Within HSE06+D3(BJ), Au₂S₂IBr in P1, No. 1 is found to have a highest zone-centre vibration of the computed cell of 464.5 cm⁻¹ and an energy of mixing from AuSBr and AuSI in the P-1 structure of -2.438 meV/atom.
K₂AuBi in Cmcm, No. 63 was studied in PBE0, where its computed band gap equals 1.85 eV.